Simulation summary

1. Au4Cu5Zn (C2/m), (010) surface, 3.9 Å film: BLYP electronic density of states near the Fermi level (within about 0.2 eV) 0.362 states/eV per atom
2. In4GaAs4Sb (I-4m2), (100) slab, 4.3 Å film: HSE calculated lowest direct bandgap 1.319 eV
3. ScAlCl6 (R3): r²SCAN+D3(BJ) cell length a 6.150 Å, c 17.41 Å, D_calc 2.486 g/cm3, mean nearest-neighbour distance 2.346 Å, mean interlayer distance 5.803 Å
4. Ti3MoRu2 (P4/mmm): r²SCAN formation energy -0.6 eV atom⁻¹
5. NaMoTl2F6 (Fm-3m), Zn_{Tl}, 1 in 8: r²SCAN total spin moment ms of the cell 11 μ_B, largest local magnetic moment (spin contribution) 2.354 μ_B
6. ScPoBr (Pmmn), Po_{Br}[0], 24-atom cell, from the pure elements: PET-MAD-S 1.6+D3(BJ) (machine-learned potential) ΔEf 2.4 eV
7. Hf8CN4 (R-3m), O substituting for N (site 2 of 2), 1 in 8: SevenNet-0 (machine-learned potential) substitution energy -0.9 eV
8. AcOH (F-43m), (110) slab, 4.1 Å film: SCAN (remark: doubtful: it includes the strain energy of another functional's geometry) surface energy γ 0.7 J/m^2